Calculated properties

Within r²SCAN, Y3Ga3Ge2 in Cmcm is found to have a Ga–Ga nearest-neighbor distance of 2.35 Å, a minimum gallium–germanium bond distance d_min of 2.45 Å, a minimum yttrium–gallium bond distance d_min of 2.90 Å and a minimum yttrium–germanium bond distance d_min of 3.00 Å. Within r²SCAN, CdIr2O6 in P-31m is found to have a minimum iridium–oxygen bond distance d_min of 1.96 Å and a minimum cadmium–oxygen bond distance d_min of 2.31 Å. Within r²SCAN+U, cubic MnZrF6 is found to have a minimum zirconium–fluorine bond distance d_min of 2.01 Å and a minimum manganese–fluorine bond distance d_min of 2.11 Å. NaCuPd2F8 in P-1 was studied in r²SCAN, where its minimum copper–fluorine bond distance d_min equals 1.93 Å, its minimum palladium–fluorine bond distance d_min equals 1.95 Å and its minimum sodium–fluorine bond distance d_min equals 2.20 Å. Within r²SCAN, LaRu2RhGa4 in R-3m is found to have a minimum rhodium–gallium bond distance d_min of 2.50 Å, a minimum ruthenium–gallium bond distance d_min of 2.56 Å and a minimum lanthanum–gallium bond distance d_min of 3.13 Å. Within r²SCAN, Sc4MgHf in P4/mmm is found to have a minimum scandium–hafnium bond distance d_min of 3.18 Å and a minimum scandium–magnesium bond distance d_min of 3.22 Å. Within r²SCAN+rVV10, Cs3KAu6S5 in P31m is found to have a minimum gold–sulfur bond distance d_min of 2.31 Å, a minimum potassium–sulfur bond distance d_min of 3.27 Å and a minimum cesium–sulfur bond distance d_min of 3.48 Å. Nb6MoIn in Pm-3 was studied in r²SCAN, where its Nb–Nb nearest-neighbor distance equals 2.53 Å, its minimum niobium–molybdenum bond distance d_min equals 2.91 Å and its minimum niobium–indium bond distance d_min equals 2.96 Å. Within r²SCAN+rVV10, Rb2KScBr6 in P2_1/c is found to have a minimum scandium–bromine bond distance d_min of 2.64 Å, a minimum potassium–bromine bond distance d_min of 3.13 Å and a minimum rubidium–bromine bond distance d_min of 3.39 Å. Within r²SCAN, ZrMnAs2 in P4/nmm is found to have a minimum manganese–arsenic bond distance d_min of 2.57 Å, an As–As nearest-neighbor distance of 2.69 Å and a minimum zirconium–arsenic bond distance d_min of 2.85 Å. TlCu2ZrF8 in C2/m was studied in r²SCAN, where its minimum copper–fluorine bond distance d_min equals 1.95 Å, its minimum zirconium–fluorine bond distance d_min equals 2.01 Å and its minimum thallium–fluorine bond distance d_min equals 2.84 Å. Within r²SCAN+U, K3FeO4 in Pnma is found to have a minimum iron–oxygen bond distance d_min of 1.70 Å and a minimum potassium–oxygen bond distance d_min of 2.60 Å. Gd2Ge2O7 in P1 was studied in r²SCAN, where its minimum germanium–oxygen bond distance d_min equals 1.71 Å and its minimum gadolinium–oxygen bond distance d_min equals 2.22 Å. Within r²SCAN, Cs2KNpF6 in R-3m is found to have a minimum neptunium–fluorine bond distance d_min of 2.30 Å, a minimum potassium–fluorine bond distance d_min of 2.55 Å and a minimum cesium–fluorine bond distance d_min of 3.15 Å. Sc2Co3Al9 in Cmcm was studied in r²SCAN, where its minimum cobalt–aluminum bond distance d_min equals 2.40 Å and its minimum scandium–aluminum bond distance d_min equals 2.86 Å. Mn7W(PO4)12 in P1 was studied in r²SCAN+U, where its minimum phosphorus–oxygen bond distance d_min equals 1.51 Å, its minimum manganese–oxygen bond distance d_min equals 1.85 Å and its minimum tungsten–oxygen bond distance d_min equals 1.88 Å. BaAu2GaGe in I-4m2 was studied in r²SCAN, where its minimum gold–gallium bond distance d_min equals 2.63 Å, its minimum gold–germanium bond distance d_min equals 2.63 Å and its minimum barium–gallium bond distance d_min equals 3.57 Å. Within r²SCAN, CsCaP3O9 in Pnma is found to have a minimum phosphorus–oxygen bond distance d_min of 1.47 Å, a minimum calcium–oxygen bond distance d_min of 2.28 Å and a minimum cesium–oxygen bond distance d_min of 3.16 Å. Within r²SCAN, La2PuTaN5 in Cmc2_1 is found to have a minimum tantalum–nitrogen bond distance d_min of 1.92 Å, a minimum plutonium–nitrogen bond distance d_min of 2.28 Å and a minimum lanthanum–nitrogen bond distance d_min of 2.50 Å. Sr3Ga2Ge3 in Cmcm was studied in r²SCAN, where its minimum gallium–germanium bond distance d_min equals 2.61 Å, its minimum strontium–germanium bond distance d_min equals 3.06 Å and its minimum strontium–gallium bond distance d_min equals 3.23 Å. Within r²SCAN+rVV10, Hg(ClO3)(OH) in Pbcm is found to have a minimum hydrogen–oxygen bond distance d_min of 0.99 Å, a minimum chlorine–oxygen bond distance d_min of 1.49 Å and a minimum mercury–oxygen bond distance d_min of 2.06 Å. Within r²SCAN, NiCuAu6 in I4/mmm is found to have a minimum copper–gold bond distance d_min of 2.64 Å, a minimum nickel–gold bond distance d_min of 2.64 Å and an Au–Au nearest-neighbor distance of 2.90 Å. Cs4Ca3PuCl12 in Im-3m was studied in r²SCAN+rVV10, where its minimum calcium–chlorine bond distance d_min equals 2.65 Å, its minimum plutonium–chlorine bond distance d_min equals 2.78 Å and its minimum cesium–chlorine bond distance d_min equals 3.84 Å. Tl4HgCl6 in P4/mnc was studied in r²SCAN+rVV10, where its minimum mercury–chlorine bond distance d_min equals 2.42 Å and its minimum thallium–chlorine bond distance d_min equals 3.12 Å.